Simulation summary

We ran r2SCAN on a lithium-for-aluminum substitution (6-fold site) in trigonal Cu₂Al₃ intermetallic [P3̄m1] (1 in 18) and found that its mean density of states in a window of roughly ±0.4 eV centred on EF is 0.228 states/eV per atom.